{"compound": "α-cristobalite SiO2(101) surface with 4.9 single silanols/nm²", "system": "etch step (*NH)2(*O)SiF + HCl(g) → (*NH)2SiClF + *OH (HCl breaking the Si-O back bond; NH in place of two of the site's O neighbours), A_cell = 1.63 nm²", "method": "transition-state theory on r2SCAN+rVV10", "remark": "this method missed its lab check on barriers", "log10 of the rate of crossing the barrier in s⁻¹ (from the gas at 1 Torr, per free site, 25 °C)": -24.3, "log10 of the rate of crossing the barrier in s⁻¹ (from the gas at 1 Torr, per free site, 250 °C)": -13.0, "log10 of the rate of crossing the barrier in s⁻¹ (from the gas at 1 Torr, per free site, 600 °C)": -6.8, "log10 of the rate constant of crossing the barrier in s⁻¹ (from the adsorbed state, 25 °C)": -22.3, "log10 of the rate constant of crossing the barrier in s⁻¹ (from the adsorbed state, 250 °C)": -7.7, "log10 of the rate constant of crossing the barrier in s⁻¹ (from the adsorbed state, 600 °C)": 0.1}